Simulation summary

[r²SCAN] cubic TiCaO₃(210) surface (Pm3̄m, no. 221), TiO₂-terminated, with CaO beneath, from the bulk band edges: electron affinity = 3.69 eV
[HSE] NaVSi2O6 (C2/c), (11-1) surface, ending in NaO over Si, from the bulk band edges: electron affinity = 3.20 eV
[r2SCAN+U] Ni₅O₈(110) surface (C2/m, no. 12), O-terminated, with Ni beneath, from the bulk band edges: electron affinity = 4.12 eV
[r²SCAN] Al₄Y₂Sr₆O₁₅(001) surface (C2, no. 5), Sr-terminated, with O beneath, from the bulk band edges: electron affinity = -0.01 eV
[r2SCAN+rVV10] ordered In₀.₈₇₅Al₀.₁₂₅As(100) surface (F4̄3m, no. 216), terminated by a half layer of In, with 4 As beneath, from the bulk band edges: electron affinity = 4.39 eV
[r²SCAN] CuAlTeSe (I212121), (110) surface, ending in CuAlSe2 over CuAlTe2, from the bulk band edges: electron affinity = 3.97 eV
[HSE] AlCuCOCl₄(001) surface (P1̄, no. 2), Cl-terminated, with Cl and CuAlCO beneath, from the bulk band edges: electron affinity = 3.10 eV
[r²SCAN] Sr₂BaO₃(010) surface (Immm, no. 71), Sr2BaO3-terminated, with Sr2BaO3 beneath, from the bulk band edges: electron affinity = 0.58 eV
[HSE] ordered Mg₀.₄Cd₀.₆Se(001) surface (I4̄m2, no. 119), terminated by a half layer of Cd, with Se and Cd beneath, from the bulk band edges: electron affinity = 3.86 eV
[HSE] AlSr₃Sb₃(201) surface (Cmce, no. 64), Sr-terminated, with Sb, Sr, Sb, Al, Sr, Sb and Sr beneath, from the bulk band edges: electron affinity = 2.70 eV
[HSE] RhAsS(001) surface (Pca2₁, no. 29), As-terminated, with Rh beneath, from the bulk band edges: electron affinity = 4.47 eV
[HSE] In₂Ag₂Se₃S(110) surface (C2, no. 5), S-terminated, with In beneath, from the bulk band edges: electron affinity = 5.05 eV